Calculated properties

r²SCAN gives ZrZn₂Ga in P4/mmm an interband ε_2 averaged over 800–2500 nm of 19.